Calculated properties

| formula | symmetry | case | functional | isotropic part of the surface stress tensor (positive for tension) [N/m] |
|---|---|---|---|---|
| DyMo₆S₈ Chevrel phase(112̄0) slab | - | outermost layer a half-occupied layer of S, subsurface a half-occupied layer of S and Mo | r²SCAN | 1.2 |
| La3V2N6 | I4/mmm | (103) surface, ending in La over 2 N | r²SCAN | 3.2 |